{"formula": "clean TiN(100) surface", "case": "WCl5 adsorbed, 1.16 nm² surface unit cell", "xc": "rev-vdW-DF2//r2SCAN+rVV10", "remark": "not checked against measurements", "molecular adsorption energy (negative if bound) [eV]": -5.18}
{"formula": "the aqueous oxidation of the Ge-Si bond of GeH(OH)2-SiH3 (a cluster model of SiGe) by HO2⁻", "case": "3 further explicit waters, etchant at 1 mol/L, multistep oxidation", "xc": "ωB97M-V/SMD//B3LYP-D4", "remark": "this method missed its lab check", "electronic energy of the reactant complex relative to the separated reactants [kJ/mol]": -49.8, "electronic energy of the first transition state relative to the separated reactants (Si-O forms) [kJ/mol]": -46.5, "electronic energy of the intermediate relative to the separated reactants (with the bond whole) [kJ/mol]": -67.3, "electronic energy of the second transition state relative to the separated reactants (Ge-O forms, Ge-Si breaks and O-O breaks) [kJ/mol]": -33.9, "electronic energy of the product complex relative to the separated reactants [kJ/mol]": -530.7}
{"formula": "a-InGaZnO4 at a low density of 4.75 g/cm³", "case": "O atom (bonded to 1 In and 2 Ga; 3.77 Å from the defect) at interstitial H (charge +1; as a hydroxyl; nearest metals Zn at 2.4 Å, In at 2.5 Å, Zn at 2.6 Å, Ga at 3.3 Å and Ga at 3.7 Å)", "xc": "DFT-r2SCAN", "remark": "not checked against measurements; a learned potential made the glass; without the cell's charged background, about 0.2 eV higher per unit of positive charge; with the core hole its sign may differ", "initial-state O 1s binding-energy shift (relative to its element's mean in the defect-free film) [eV]": 0.19, "initial-state O 1s binding-energy shift (relative to the same atom without the defect) [eV]": 0.30}
{"formula": "the gas-phase reaction Ir(Me-amd)(cod) + NH3 → Ir(NH2)(cod) + HMe-amd", "case": "Me-amd: N,N'-dimethylacetamidinato, cod: 1,5-cyclooctadiene", "xc": "ωB97M(2)//PBE0-D3(BJ)", "remark": "not checked against measurements; a species has a lower, rearranged form", "reaction enthalpy at 298 K [kJ/mol]": 166.3}